Simulation summary

formula & symmetry & case & functional & remark & result & experiment \\
\hline
HfO2 (polar orthorhombic Pca2₁) doped with Ba on 6.25% of the cation sublattice and charge-balanced by vacancies on 3.12% of O sites & - & (001) film biaxially strained by 0%, one Hf30Ba2O62 SQS, P reversal in 32 f.u., lowest path found, path unconstrained & HSE06 on r2SCAN+rVV10 geometries & not checked against measurements & polarisation switching barrier 31.7 meV per formula unit & - \\
Hf(NH3)F* → Hf(NH2)(HF)* on Hf/N-terminated HfN(100) & - & - & RPBE//rev-vdW-DF2 & probably too high; no saddle, and the path may rise further; a reactant or product has no intact minimum & barrier along the proposed path, relative to the adsorbed reactant 2.19 eV & - \\
bare rutile GeO2(110) & - & ordered monolayer of the phosphonic acid C4H11O3P (R-PO(OH)2 → RPO3H* + H*, R = butyl, H* on a surface anion), 2.8 × 10¹⁴ molecules/cm², 1 per cell & rev-vdW-DF2 & sensitive to the slab's thickness & number of gauche defects in the chains 0 per cell; average number of bonds between adsorbate and surface, N_b 2 per molecule; average distance from the adsorbate's O to the surface Ge atoms it is bonded to 1.98 Å & - \\
oxidative reaction of H2SO5 with the Si–H bond of the silicon model cluster Si(SiH3)(OH)2–H in aqueous medium & - & 3 extra explicit H2O, preassociated etchant at 1 mol/L, multistep oxidation & ωB97M-V/SMD//B3LYP-D4 & this method missed its lab check; the change with temperature is unreliable & effective activation Gibbs energy at 80 °C (maximum rise above the lowest preceding minimum, reactants included) 107.0 kJ/mol; log10 k (Eyring, per bond, k in s⁻¹, 80 °C, 1 M preassociated etchant) -3.0; effective activation Gibbs energy at 130 °C (maximum rise above the lowest preceding minimum, reactants included) 116.4 kJ/mol; log10 k (Eyring, per bond, k in s⁻¹, 130 °C, 1 M preassociated etchant) -2.2 & - \\
a-In-Ga-O (cation ratio In:Ga = 2:1) & - & O atom (bonded to 3 Ga; 3.73 Å from the defect) at interstitial H (charge +1; as a hydroxyl; nearest metals Ga at 2.4 Å, In at 2.6 Å, Ga at 2.7 Å, In at 2.7 Å and Ga at 2.8 Å) & DFT (r2SCAN) & not checked against measurements; a learned potential made the glass; without the cell's charged background, about 0.2 eV higher per unit of positive charge; with the core hole its sign may differ & O 1s BE shift (initial state only) vs. mean O BE of the defect-free film 0.42 eV; defect-induced initial-state shift in the O 1s binding energy of the same atom 0.29 eV & - \\
a-In-Zn-O (cation ratio In:Zn = 1:2) & - & mean spectrum of 8 random O atoms, quenched structure 6, no defects, broadening of 1 eV, energy axis shifted so the ZnO peak matches experiment & r2SCAN with a full core hole & not checked against measurements; a learned potential made the glass & O K-edge XANES peak height (absolute cross section, peak 1 of 2) 0.90 Mb; oxygen K-edge photoabsorption cross section at peak 2 of 2 0.81 Mb & - \\
gamma-InSe & R3m & interstitial Pt & DD-RSH-CAM & a lower state may be missing; spin-orbit coupling matters here, and is left out; less sure for a partly filled d or f shell; this method missed its lab check & (1+/0) defect level above the top of the valence band 0.13 eV; (1+/0) defect level below the bottom of the conduction band 1.31 eV & - \\
single Mg adatom at a type-A step edge (square microfacet) of Zn(0001) & - & - & r2SCAN+rVV10 & this method missed its lab check on barriers & activation energy for adatom hopping along the foot of the step 0.102 eV; step-down diffusion barrier via the hopping mechanism, relative to the upper-edge site 0.037 eV; interlayer diffusion barrier by the exchange (push-out) mechanism, from the upper step edge 0.021 eV & - \\
a-SiO2 after densification & - & reaction Si-O + HCl → Si-Cl + H-O of one molecule with one Si-O bond, attack on Si bonded to 4 O, cleaving one 1.65 Å bond to O that bridges 2 Si at 123°, site chosen for low product energy & r2SCAN+rVV10 & barely checked against measurements; the glass is a bond-switching model; probably about 0.2 eV too low, to judge by coupled cluster on molecules & transition state energy E_TS (referenced to the free gas and pristine glass) 1.10 eV; transition-state energy above the molecule's lowest state beside the bond 0.61 eV & - \\
Mo3Si & Pm-3n, cubic & vacancy-mediated migration of Ge, substitutional on the Mo site, paired with a Mo vacancy, chemical potentials limited by the elemental phases or spontaneous vacancy formation, competing compounds neglected & PBEsol on r2SCAN geometries & the same calculation in r2SCAN missed its lab check; an upper bound; diffusion in real samples may be far faster & activation energy of diffusion with equilibrium vacancies, Mo-rich 3.97 eV; activation energy of diffusion with equilibrium vacancies, Si-rich 3.48 eV & - \\
aqueous-phase reaction of HF2⁻ and NH4⁺ with the silicon cluster model SiH2(OH)-SiH3 that breaks the Si–Si bond & - & with 3 extra water molecules treated explicitly, 1 mol L⁻¹ preassembled etchant, via an associative pathway & DLPNO-CCSD(T)/CBS//B3LYP-D4 plus ωB97M-V/SMD solvation & this method missed its lab check; no saddle was found, so a constrained structure stands in for it & relative Gibbs free energy of TS1 (Si-F bond forming and 2 H transfers, 25 °C, separated reactants set to zero) 76.4 kJ/mol & - \\
Cu6Sn5 & C2/c, monoclinic & η′-phase structure, axes b < c < a, β = 98°, in shear on (110) along [-110], other stresses relaxed & DFT (r2SCAN) & - & change in volume when sheared to 1.4% strain 0.0 %; change in volume when sheared to 3.5% strain 0.1 %; change in volume when sheared to 7% strain 0.3 %; change in volume when sheared to 10.5% strain 0.5 %; change in volume when sheared to 14% strain 1.0 %; change in volume when sheared to 17.5% strain 1.6 % & - \\
zinc-blende GaAs & F-43m, cubic & antisite Ga on the As sublattice adjacent to antisite Ga on the As sublattice, charge 0, spin 1, about Cs symmetry, nucleus: Ga with 4 As at 2.45 to 2.47 Å, 6.13 Å from the atom with the most spin & hybrid DFT (HSE06) & the ground state is unsure; the isotropic part lacks core polarization & principal value of A(⁶⁹Ga) closest to zero 19.5 MHz; ⁶⁹Ga principal hyperfine coupling constant (second largest in magnitude) 20.1 MHz; largest-magnitude principal value of the ⁶⁹Ga hyperfine tensor 39.2 MHz & - \\
amorphous InGaZnO4 & - & O atom (neighbours Ga at 2.01 Å (which has 5 O), Ga at 2.02 Å (6 O), In at 2.15 Å (6 O), Zn at 2.18 Å (4 O); 2.83 Å from the defect) at an O vacancy holding one H (charge 0; as H on metal; the missing O was bonded to 1 In, 1 Ga and 1 Zn; nearest metals Ga at 1.9 Å, Zn at 1.9 Å, In at 2.5 Å, Ga at 2.6 Å and In at 2.9 Å) & HSE06 on r2SCAN geometries & a learned potential made the glass; it may ionize in a larger cell; this form is never the stable one in HSE06 & integrated s spin density within the atom's PAW sphere 0.007 electrons; p-projected spin density integrated over the atomic PAW sphere 0.050 electrons & - \\
amorphous Ga-Zn oxide (Ga:Zn = 5:1) & - & O atom (bonded to 2 Ga and 1 Zn; 3.06 Å from the defect) at an O vacancy (charge +2; the missing O was bonded to 2 Ga and 1 Zn; nearest metals Ga at 2.1 Å, Ga at 2.5 Å, Zn at 2.6 Å, Ga at 2.9 Å and Ga at 3.3 Å) & LAK on r2SCAN geometries & such values missed their lab check; a learned potential made the glass; includes a lasting rearrangement of the glass & ¹⁷O quadrupole coupling constant (C_Q) 5.97 MHz & - \\
Pt & Fm-3m, cubic & (501) surface, stepped surface with (100) terraces, unreconstructed & r2SCAN+rVV10 on rescaled PBEsol geometries & not checked against measurements & electron work function 5.63 eV & Pt (Fm-3m): work function 5.4 eV (approximate) \\
isolated Co adatom on Cu(100) whose top layer contains Cr at a fraction of 1/4 & - & - & transition-state theory on PBEsol & not checked against measurements; the added element's arrangement is assumed; the prefactor is assumed, and may be tenfold off & exchange rate per path with a surface atom at 25 °C 0.011 s⁻¹; exchange rate per path with a surface atom at 100 °C 9.5 s⁻¹; exchange rate per path with a surface atom at 250 °C 20000 s⁻¹; exchange rate per path with a surface atom at 400 °C 1.4e+06 s⁻¹ & - \\
beta-Ga2O3 & C2/m, monoclinic & Zn atom occupying a Ga lattice site adjacent to a Fe atom occupying a Ga lattice site, charge 0, spin 2, on the Ga site with 4 O at a mean 1.84 Å and the Ga site with 6 O at a mean 2.00 Å, about C1 symmetry, nucleus: O with 2 Ga at 1.85 to 1.94 Å and 1 Fe at 1.96 Å, 1.96 Å from the atom with the most spin & DD-PBE0 on HSE06 geometries & - & isotropic hyperfine parameter a for ¹⁷O -17.9 MHz; anisotropic ¹⁷O hyperfine coupling constant b (A∥ = a + 2b) -3.19 MHz; ¹⁷O quadrupolar coupling constant C_Q 4.68 MHz; spin-up minus spin-down electron count in the atom's Voronoi cell 0.144 electrons & - \\
aqueous [Co(NO3)(OH)(H2O)4]⁺ ion & - & octahedral, singlet, ligand bound by 1 O; ligand, in any protonation state: nitrate & B3LYP-D4/C-PCM with no outer waters & a closed shell was kept, though an open one is lower & length of the cobalt–oxygen bond to the ligand 1.921 Å; length of the Co–O(H) bond 1.838 Å; shortest cobalt–water bond length 1.924 Å; greatest cobalt–oxygen bond length to an aqua ligand 1.973 Å & - \\
the reaction HCOOH* + O* → HCOO* + OH* on Ru(10-15) precovered with 8.9 O per nm² & - & 1.35 nm² cell & r2SCAN+rVV10//rev-vdW-DF2 & not checked against measurements; the layer rearranges into a higher form than its reference, and a lower one may exist; the search may have missed a lower arrangement of the layer & surface reaction energy ΔE, each adsorbate in its own cell -0.97 eV & - \\
wurtzite AlN & P63mc & Y on Al's site next to interstitial H, charge +1, Cs symmetry, local vibrational mode: the highest of 4, mainly a stretch of N-H & RPBE at r2SCAN's lattice & - & harmonic vibrational frequency 3248 cm⁻¹ & - \\
reaction Ru(chd)(CO)3* → Ru(cyclo[CH2CHCHCHCHCH])(CO)3* + H* on Ru/Si-terminated CsCl-type RuSi(110) & - & chd: 1,3-cyclohexadiene & optB88-vdW//rev-vdW-DF2 & the same calculation in rev-vdW-DF2 missed its lab check; the barrier may be too low, as DFT didn't follow the whole path; the barrier may be far too high, as the path may not begin at the reactant's lowest pose & forward barrier E_a,fwd, referenced to the adsorbed reactant 2.03 eV & - \\
B substituting for Si at the metastable form of the coincidence interface of C54 TiSi2(001) with N-terminated TiN(111) & - & area per solute 1.38 nm², commensurate at 7:19 surface cells, twist angle of 4.2°, in-plane strains of -3.1% and -3.6% in TiN, lattice axes labelled a < b < c & RPBE & not checked against measurements; an idealized interface, with no sites tried inside the TiN; the clean interface may be only metastable; the solute relaxes over 1 Å off that site & E_seg at the most stable segregation site, relative to a substitutional site in bulk TiSi2 (negative if bound) -1.49 eV & - \\
Si0.5Ge0.5(100)-(2×1):Cl (one Cl per dimer atom) & - & etch step (*Si)SiCl3 → *SiCl + SiCl2(g) (SiCl2 leaving; once the site has reacted with 2 Cl2), the Si atom with initial neighbours Cl 2.05 Å, Cl 2.05 Å, Cl 2.06 Å, Si 2.46 Å, cleaving both its 2.06 Å and its 2.46 Å bond, 1.22 nm² slab cell & transition-state theory on rev-vdW-DF2//r2SCAN+rVV10 & r2SCAN+rVV10 missed its lab check on barriers; includes the strain of a crowded layer; one random arrangement of the alloy; the products lie above the transition state & base-10 logarithm of the rate constant k (s⁻¹) for crossing the activation barrier at 25 °C 3.0; base-10 logarithm of the rate constant k (s⁻¹) for crossing the activation barrier at 250 °C 7.3; base-10 logarithm of the rate constant k (s⁻¹) for crossing the activation barrier at 600 °C 9.7 & - \\
rutile TiO2 & P42/mnm & Rh on Ti's site, net spin 1 μB at charge 0 and 0 μB at charge -1 & DFT (r2SCAN) & depends on the cell's size; such values missed their lab check & emission bandwidth at 0 K for electron capture by a center of charge 0 0.46 eV & - \\
acetylacetone (enol) adsorbed on bare diamond(100), with symmetric dimers (2×1) & - & coverage 0.99 per nm², reacted: split into C5H7O2 (on C) and H (on C), 1 O-H bond opened and 1 C-O bond formed & rev-vdW-DF2//r2SCAN+rVV10 & the same calculation in r2SCAN+rVV10 missed its lab check; other products may be lower & E_ads for reactive adsorption from the gas phase (negative if exothermic) -5.72 eV & - \\
a-Ga-Zn-O (cation ratio Ga:Zn = 2:1) & - & O atom (bonded to 2 Ga and 1 Zn; 2.64 Å from the defect) at interstitial H (charge +1; as a hydroxyl; nearest metals Ga at 2.4 Å, Zn at 2.5 Å, Zn at 2.6 Å, Ga at 2.7 Å and Ga at 3.0 Å) & HSE06 on r2SCAN geometries & such values missed their lab check; a learned potential made the glass; includes a lasting rearrangement of the glass & ¹⁷O quadrupole coupling constant (C_Q) 5.86 MHz & - \\
GaP (F-43m) with Zn on 1.56% of the Ga sites (3.9×10²⁰ cm⁻³) & - & periodic array of neutral dopants, at the undoped r2SCAN lattice, no spin-orbit coupling & TASK on r2SCAN geometries & the same calculation in HSE06 missed its lab check & optical m* for p-type carriers 0.436 m0; unscreened plasma frequency 1.10 eV & - \\
A-La2O3 & - & interstitial O adjacent to a Hf atom occupying a La lattice site, charge 0, spin 1/2, about Cs symmetry, nucleus: La with 7 O at 2.33 to 2.92 Å, 5.27 Å from the atom with the most spin & hybrid DFT (HSE06) & this charge is never the stable one; the isotropic part lacks core polarization & isotropic hyperfine constant a_iso of ¹³⁹La -5.94 MHz; anisotropic ¹³⁹La hyperfine coupling constant b (A∥ = a + 2b) 0.53 MHz & - \\
interstitial Ti in organosilicate glass (SiCOH) with a CH3/Si ratio of 2/3 & - & E_F halfway between the valence and conduction band edges & PBEsol on r2SCAN geometries & not checked against measurements; the glass is a bond-switching model; a higher charge may be more stable & thermodynamically stable charge state 1 e & - \\
wurtzite ZnO & P63mc & S on O's site next to a vacancy of O, charge +1, spin 1/2, about Cs symmetry, nucleus: Zn with 3 O at 1.93 to 1.94 Å, 3.07 Å from the atom with the most spin, mean of 2 alike & hybrid DFT (HSE06) & this charge is never the stable one & ⁶⁷Zn quadrupolar coupling constant C_Q 41.5 MHz; asymmetry parameter η 0.09; spin-up minus spin-down electron count in the atom's Voronoi cell 0.170 electrons; PAW-sphere s spin population of the atom 0.019 electrons; p-projected spin magnetization within the atom's PAW sphere 0.029 electrons; d-projected spin magnetization within the atom's PAW sphere 0.008 electrons & - \\
an O vacancy holding one H in amorphous In-Sn-Zn oxide (In:Sn:Zn = 4:1:1) & - & charge -1, with H bonded to In at 1.78 Å, In at 1.89 Å, and 2.40 Å from the nearest O & DFT (r2SCAN) & a learned potential made the glass; this method's wavenumbers just missed their lab check & highest harmonic vibrational frequency of H 1813 cm⁻¹; Bader net charge on hydrogen -0.42 e & - \\